* YPd6Ga4 (P-6m2): r²SCAN imaginary part of the dielectric constant due to interband transitions at 3 eV 12, imaginary part of the dielectric constant due to interband transitions at 5 eV 6.3
* Ti2PtCu3 (Fddd): r²SCAN imaginary part of the dielectric constant due to interband transitions at 3 eV 18, imaginary part of the dielectric constant due to interband transitions at 5 eV 11
* Sr3Pd2Sb4 (C2/m): r2SCAN+rVV10 imaginary part of the dielectric constant due to interband transitions at 3 eV 9.8, imaginary part of the dielectric constant due to interband transitions at 5 eV 7.7
* BaAg2Zn (R3m): r²SCAN imaginary part of the dielectric constant due to interband transitions at 0.5 eV 57, imaginary part of the dielectric constant due to interband transitions at 0.75 eV 43, imaginary part of the dielectric constant due to interband transitions at 1 eV 36, imaginary part of the dielectric constant due to interband transitions at 1.25 eV 17, imaginary part of the dielectric constant due to interband transitions at 1.5 eV 15, imaginary part of the dielectric constant due to interband transitions at 2 eV 8.7
* ZrTiCu (I4mm): r²SCAN imaginary part of the dielectric constant due to interband transitions at 3 eV 11, imaginary part of the dielectric constant due to interband transitions at 5 eV 8.9
* Mg2Co (I4/mcm): r²SCAN imaginary part of the dielectric constant due to interband transitions at 0.5 eV 81, imaginary part of the dielectric constant due to interband transitions at 0.75 eV 34, imaginary part of the dielectric constant due to interband transitions at 1 eV 20, imaginary part of the dielectric constant due to interband transitions at 1.25 eV 16, imaginary part of the dielectric constant due to interband transitions at 1.5 eV 14, imaginary part of the dielectric constant due to interband transitions at 2 eV 19
* Ti2NbC3 (Pnma): r²SCAN imaginary part of the dielectric constant due to interband transitions at 3 eV 22, imaginary part of the dielectric constant due to interband transitions at 5 eV 11
* YMgIrPd (F-43m): r²SCAN imaginary part of the dielectric constant due to interband transitions at 3 eV 6.4, imaginary part of the dielectric constant due to interband transitions at 5 eV 6.8
* ScMg2Au2Zn2 (R-3m): r²SCAN imaginary part of the dielectric constant due to interband transitions at 3 eV 10, imaginary part of the dielectric constant due to interband transitions at 5 eV 7.3
* Y2Cu4Ga3Ge (P-4m2): r²SCAN imaginary part of the dielectric constant due to interband transitions at 0.5 eV 63, imaginary part of the dielectric constant due to interband transitions at 0.75 eV 37, imaginary part of the dielectric constant due to interband transitions at 1 eV 25, imaginary part of the dielectric constant due to interband transitions at 1.25 eV 17, imaginary part of the dielectric constant due to interband transitions at 1.5 eV 18, imaginary part of the dielectric constant due to interband transitions at 2 eV 12
* Ru3Si (P4/mmm): r²SCAN imaginary part of the dielectric constant due to interband transitions at 0.5 eV 70, imaginary part of the dielectric constant due to interband transitions at 0.75 eV 60, imaginary part of the dielectric constant due to interband transitions at 1 eV 61, imaginary part of the dielectric constant due to interband transitions at 1.25 eV 54, imaginary part of the dielectric constant due to interband transitions at 1.5 eV 46, imaginary part of the dielectric constant due to interband transitions at 2 eV 25
* FeRh2Pt (P4/mmm): r²SCAN imaginary part of the dielectric constant due to interband transitions at 0.5 eV 61, imaginary part of the dielectric constant due to interband transitions at 0.75 eV 69, imaginary part of the dielectric constant due to interband transitions at 1 eV 71, imaginary part of the dielectric constant due to interband transitions at 1.25 eV 61, imaginary part of the dielectric constant due to interband transitions at 1.5 eV 50, imaginary part of the dielectric constant due to interband transitions at 2 eV 43